Simulation summary

According to rev-vdW-DF2 on r²SCAN+rVV10 geometries, the reaction Si-O + NH3 → Si-NH2 + H-O of one molecule with one Si-O bond in fluorosilicate glass (SiOF) with 7% F (modelled as Si36F8O68) (at one 1.62 Å bond picked as typical, with the attacked Si bonded to 4 O, and the leaving O to 2 Si at an angle of 150° to the bond) (remark: the same calculation in r2SCAN+rVV10 missed its lab check on reaction energies; the glass is a bond-switching model) has an energy of the product minus that of the free molecule plus the empty glass of 0.72 eV.
According to optB88-vdW//rev-vdW-DF2, CHCHO* → C₂H₂* + O* on Ir(211) (remark: not checked against measurements) has a ΔE of reaction with adsorbates at infinite separation of -0.54 eV.